Compound & Symmetry & System & Theory & Work function [eV] \\
\hline
(101̄0) hexagonal BaSr₂Ag₆ surface & P6/mmm, no. 191 & 21.4 Å thick film & HISS & 3.21 \\